Computed values

Q: What does DFT (LDA) give for KTiSSe (Pmm2)?
A: The electronic density of states near the Fermi level (within about 0.2 eV) is 0.787 states/eV per atom, the mean Fermi speed is 1.356 10⁵ m/s, the spin polarization P close to the Fermi level is 56.24 % and the highest spin moment of any atom is 0.713 μB.

Q: What does DFT-PBEsol give for NiPd<sub>2</sub>PtSi<sub>2</sub> (No. 115) (+1.5% biaxial strain parallel to (100))?
A: The electronic density of states near the Fermi level (within about 0.2 eV) is 0.544 states/eV per atom, the ΔE vs. the undeformed cell is 4.387 meV per atom and the average in-plane stress (σ<sub>xx</sub> + σ<sub>yy</sub>)/2 (tensile > 0) is 2.847 GPa.

Q: What does DFT (r2SCAN) give for theta-Ni<sub>2</sub>Si?
A: The electronic density of states near the Fermi level (within about 0.2 eV) is 0.533 states/eV per atom.

Task: estimate the r²SCAN+SOC result for In<sub>4</sub>N<sub>2</sub>PSb (No. 8).
Answer: electronic density of states near the Fermi level (within about 0.2 eV) 0.153 states/eV per atom

Q: What does DFT (LDA) give for W<sub>5</sub>Ta (No. 65) (at 3 gigapascals)?
A: The electronic density of states near the Fermi level (within about 0.2 eV) is 0.407 states/eV per atom.

Q: What does DFT-PBEsol give for WAg (Cmmm)?
A: The electronic density of states near the Fermi level (within about 0.2 eV) is 0.689 states/eV per atom and the mean Fermi speed is 5.634 10⁵ m/s.

Task: estimate the AM05 result for Pb<sub>3</sub>Ca (No. 221) (remark: doubtful).
Answer: electronic density of states near the Fermi level (within about 0.2 eV) 0.484 states/eV per atom and mean Fermi speed 5.058 10⁵ m/s

Q: What does DFT (r2SCAN) give for Au<sub>7</sub>Mo (No. 225)?
A: The electronic density of states near the Fermi level (within about 0.2 eV) is 0.388 states/eV per atom, the spin polarization P close to the Fermi level is -22.93 % and the highest spin moment of any atom is 2.808 μB.

Q: What does DFT (r2SCAN) give for hcp Sn?
A: The electronic density of states near the Fermi level (within about 0.2 eV) is 0.517 states/eV per atom.

Q: What does DFT-PBEsol give for Al<sub>7</sub>Ag (No. 47)?
A: The electronic density of states near the Fermi level (within about 0.2 eV) is 0.408 states/eV per atom.

Task: estimate the rev-vdW-DF2 result for InB<sub>3</sub>N<sub>2</sub>As<sub>2</sub> (No. 156) (using the GaB<sub>3</sub>N<sub>2</sub>As<sub>2</sub> cell parameters).
Answer: electronic density of states near the Fermi level (within about 0.2 eV) 0.190 states/eV per atom

Task: estimate the LAK result for CuPdCo (No. 164) (+1.5% biaxial strain parallel to (0001)).
Answer: electronic density of states near the Fermi level (within about 0.2 eV) 0.673 states/eV per atom, spin polarization P close to the Fermi level -59.27 % and highest spin moment of any atom 2.114 μB

Task: estimate the r²SCAN+rVV10 result for TiTaNbC3 (I4mm) (+1% uniaxial strain along [110], other dimensions held).
Answer: electronic density of states near the Fermi level (within about 0.2 eV) 0.319 states/eV per atom

Q: What does AM05 give for NiPtIr<sub>2</sub>Si<sub>4</sub> (No. 6) (-2% biaxial strain parallel to (100))?
A: The electronic density of states near the Fermi level (within about 0.2 eV) is 0.254 states/eV per atom, the ΔE vs. the undeformed cell is 13.75 meV per atom and the average in-plane stress (σ<sub>xx</sub> + σ<sub>yy</sub>)/2 (tensile > 0) is -7.947 GPa.

Q: What does DFT-PBEsol give for CoFeB<sub>2</sub> (No. 31) (+1.5% biaxial strain parallel to (010))?
A: The electronic density of states near the Fermi level (within about 0.2 eV) is 0.661 states/eV per atom, the spin polarization P close to the Fermi level is -75.92 %, the highest spin moment of any atom is 1.097 μB, the ΔE vs. the undeformed cell is 4.670 meV per atom and the average in-plane stress (σ<sub>xx</sub> + σ<sub>yy</sub>)/2 (tensile > 0) is 6.634 GPa.

Q: What does PBE+SOC give for ZrHf<sub>4</sub>C<sub>2</sub>N<sub>3</sub> (No. 44)?
A: The electronic density of states near the Fermi level (within about 0.2 eV) is 0.267 states/eV per atom.

Q: What does DFT-PBEsol give for W<sub>3</sub>Ta<sub>2</sub> (No. 69) ((010) in-plane biaxial strain of +2.4%, no out-of-plane cell relaxation)?
A: The electronic density of states near the Fermi level (within about 0.2 eV) is 0.610 states/eV per atom, the ΔE vs. the undeformed cell is 33.63 meV per atom and the average in-plane stress (σ<sub>xx</sub> + σ<sub>yy</sub>)/2 (tensile > 0) is 13.08 GPa.

Q: What does DFT (r2SCAN) give for Ge2C (I4/mmm) (remark: doubtful)?
A: The electronic density of states near the Fermi level (within about 0.2 eV) is 0.378 states/eV per atom.

Q: What does DFT-PBE give for SnHfBa<sub>2</sub>Te<sub>6</sub> (No. 164) (at 3 gigapascals)?
A: The electronic density of states near the Fermi level (within about 0.2 eV) is 0.424 states/eV per atom.

Q: What does DFT-PBEsol give for CSi3 (Cmcm)?
A: The electronic density of states near the Fermi level (within about 0.2 eV) is 0.203 states/eV per atom, the VRH shear modulus G is 56.28 GPa, the modulus of elasticity (Hill average) is 146.2 GPa, the Poisson's ratio (Voigt–Reuss–Hill average) is 0.299, the empirically estimated Vickers hardness is 8.498 GPa and the polycrystalline P-wave velocity is 8.487 km/s.

Q: What does DFT-PBEsol give for Sn<sub>3</sub>Sr (No. 221) (using the SrPb<sub>3</sub> cell parameters) (remark: doubtful)?
A: The electronic density of states near the Fermi level (within about 0.2 eV) is 0.384 states/eV per atom and the mean Fermi speed is 4.626 10⁵ m/s.

Q: What does DFT-PBEsol give for Bi-IV (Cmce) (+0.75% biaxial strain in the (100) plane)?
A: The electronic density of states near the Fermi level (within about 0.2 eV) is 0.528 states/eV per atom and the average in-plane stress (σ<sub>xx</sub> + σ<sub>yy</sub>)/2 (tensile > 0) is 0.634 GPa.

Task: estimate the DFT-PBEsol result for Pd<sub>2</sub>IrTiSi<sub>4</sub> (No. 6) (+1% biaxial strain parallel to (001)).
Answer: electronic density of states near the Fermi level (within about 0.2 eV) 0.292 states/eV per atom, ΔE vs. the undeformed cell 2.298 meV per atom and average in-plane stress (σ<sub>xx</sub> + σ<sub>yy</sub>)/2 (tensile > 0) 2.600 GPa

Q: What does DFT (LDA) give for TiHfSe<sub>4</sub> (No. 164)?
A: The electronic density of states near the Fermi level (within about 0.2 eV) is 0.214 states/eV per atom.

Q: What does RPBE give for SnTiZn (No. 194)?
A: The electronic density of states near the Fermi level (within about 0.2 eV) is 0.721 states/eV per atom, the spin polarization P close to the Fermi level is 37.95 % and the highest spin moment of any atom is 0.849 μB.

Task: estimate the DFT (LDA) result for Ta<sub>3</sub>NbSi<sub>4</sub> (No. 47).
Answer: electronic density of states near the Fermi level (within about 0.2 eV) 0.416 states/eV per atom

Task: estimate the r²SCAN+rVV10 result for SiGe<sub>2</sub>C (No. 156).
Answer: electronic density of states near the Fermi level (within about 0.2 eV) 0.305 states/eV per atom and mean Fermi speed 8.203 10⁵ m/s

Q: What does WC give for MoTa<sub>2</sub>HfC<sub>4</sub> (No. 160)?
A: The electronic density of states near the Fermi level (within about 0.2 eV) is 0.325 states/eV per atom.

Q: What does WC give for Hg<sub>6</sub>Nb (No. 225) (using the CrHg<sub>6</sub> cell parameters)?
A: The electronic density of states near the Fermi level (within about 0.2 eV) is 0.896 states/eV per atom.

Q: What does BLYP give for Pd<sub>2</sub>CoFe (No. 225)?
A: The electronic density of states near the Fermi level (within about 0.2 eV) is 1.521 states/eV per atom, the mean Fermi speed is 2.214 10⁵ m/s, the spin polarization P close to the Fermi level is -86.36 % and the highest spin moment of any atom is 3.105 μB.

Task: estimate the BLYP result for Ru<sub>3</sub>MoNb<sub>2</sub>Si<sub>3</sub> (No. 38).
Answer: electronic density of states near the Fermi level (within about 0.2 eV) 0.856 states/eV per atom

Task: estimate the PBE+D3(BJ) result for TiNbS<sub>4</sub> (No. 164) (using the NbSnS<sub>4</sub> cell parameters).
Answer: electronic density of states near the Fermi level (within about 0.2 eV) 0.481 states/eV per atom